DFT results

crystal  space group  system  method  remark  result
Ru-Rh-Ni-Al compound Ru2Rh2NiAl5  -  (110) thin film, approx. thickness 8 Å, Ir instead of the outermost Ru  HSE06  -  density of states within about 0.2 eV of the Fermi energy 0.252 states/eV per atom
RbK2SnSb3  Cm  (010) surface, 10.8 Å film  HSE06  doubtful  work function 3.2 eV
potassium lanthanum sulfide (KLaS2)  R-3m  Ti_La, on 1 of 7 sublattice sites  r2SCAN+rVV10  -  total magnetization of the cell 1 μB; maximum site-projected spin moment 0.885 μB
tantalum iridium silicide (TaIrSi)  Pnma  Ag_Ta, on 1 of 8 sublattice sites  r2SCAN  -  density of states within about 0.4 eV of the Fermi energy 0.370 states/eV per atom
Ag-Al compound AgAl3  Pmmn  (100) slab, d_slab = 8.7 Å  r2SCAN  doubtful  work function 4.0 eV
Mg-Co-Al compound MgCo3Al2  P4/mmm  (110) slab, d_slab = 8.1 Å  r2SCAN  doubtful: it includes the strain energy of another functional's geometry  surface energy σ 2.1 J/m2
In2Al3P3As2  Cm  -  SG4  -  Hill shear modulus 35.57 GPa; Hill-averaged Young's modulus 92.04 GPa; Poisson's ratio (Hill) 0.294; empirical-model Hv 5.372 GPa
zirconium niobium nitride (Zr3Nb2N5)  C2/m  H_i×, 30-atom supercell, referenced to the pure elements  r2SCAN  -  formation energy E_f 1.4 eV
FrRbCu2Te2  Cm  Ag substituting for Cu (site 1 of 2), 1 in 12  HSE06  -  computed largest gap near EF 1.205 eV; computed energy separation between the highest filled and lowest empty states 1.205 eV
Ir-Co compound IrCo  I4_1/amd  (001) slab, d_slab = 5.6 Å  HISS  -  density of states within about 0.2 eV of the Fermi energy 0.370 states/eV per atom; degree of spin polarisation around EF -53.71 %; maximum site-projected spin moment 2.193 μB
magnesium rhodium carbide (Mg2Rh6C)  Fm-3m  (111) slab, d_slab = 9.0 Å  r2SCAN+D3(BJ)  -  density of states within about 0.2 eV of the Fermi energy 0.683 states/eV per atom
Zr-Au-Al compound Zr2AuAl2  P4/mbm  -  PET-OMat-S (machine-learned potential)  -  Hill shear modulus 77.34 GPa; Hill-averaged Young's modulus 188.0 GPa; elastic stiffness c11 201.8 GPa; elastic stiffness c12 77.20 GPa; elastic stiffness c13 66.94 GPa; elastic stiffness c33 170.4 GPa
double perovskite Ba2YOsO6 (110) surface  -  d_slab = 11.8 Å  r2SCAN  not the ground state  work function 3.4 eV
LaNiSiN  P4/nmm  O substituting for N, 1 in 8  HSEsol  -  density of states within about 0.4 eV of the Fermi energy 0.338 states/eV per atom
Yb-Al compound YbAl3  -  (311) thin film, ~8 Å thick  r2SCAN  -  work function 3.5 eV
Hf-Nb-Mn compound HfNbMn2  P4/mmm  Zr_Nb, on 1 of 8 sublattice sites  r2SCAN  doubtful  total magnetization of the cell 5.066 μB
LaScNi2Si2  P-3m1  -  r2SCAN  -  density of states within about 0.2 eV of the Fermi energy 0.425 states/eV per atom
ordered Sc2AsSe0.5S0.5  P2/m  Br_S, on 1 of 4 sublattice sites  LDA  -  density of states within about 0.4 eV of the Fermi energy 0.454 states/eV per atom
Ca-Ag-Ga compound Ca6AgGa5  Cmmm  (010) slab, d_slab = 23.0 Å  r2SCAN  -  density of states within about 0.2 eV of the Fermi energy 0.529 states/eV per atom
hafnium titanium carbide (Hf2Ti6C5)  Cm  vanadium atom occupying a Hf lattice site (4-fold site), on 1 of 4 sublattice sites  r2SCAN  -  unit cell dimension a 10.62 Å; cell parameter along the b axis 6.181 Å; c 6.139 Å; mean dopant–neighbour distance over the 4 closest atoms 2.080 Å; lattice volume change on a per-atom basis -2.639 %
orthorhombic Cu2GeSe3  -  Mo_Cu, dopant: Mo, 25%  HSE06  -  density of states within about 0.4 eV of the Fermi energy 0.210 states/eV per atom
Hf-Ni-Cu compound Hf2Ni3Cu4  C2/m  (001) slab, d_slab = 18.1 Å  r2SCAN+rVV10  -  work function 4.9 eV
Co-Ag-Al compound Co2AgAl  P-6m2  -  EAM (force field)  -  volume 14 Å^3/atom
MnS5F  P1  ultrathin sheet, layer number N = 1  LDA  doubtful: it includes the strain energy of another functional's geometry  formation enthalpy -0.5 eV per atom